Simulation summary

GGA-PBEsol gives the (010) surface of Rb2TiF5 in Immm (6.3 Å film) a net magnetic moment of 0.1 μB/atom.
HSE predicts that a neutral La-on-Zn antisite defect (La_{Zn}) (site 3 of 3) in La2CuZn4Al3 in P-4m2, #115 (30-atom cell, from the pure elements) (remark: doubtful: it includes the strain energy of another functional's geometry) has a formation energy of 1.7 eV.
DFT-LDA gives the (110) facet of Zr2Pt2GaBi in I-42d, #122 (11.2 Å film) (remark: doubtful: it includes the strain energy of another functional's geometry) a surface energy of 1.8 J/m2.
GGA-PBEsol gives the (001) facet of K2Ag2GeSe4 in Fddd, #70 (10.7 Å film) an electron affinity of 3.4 eV.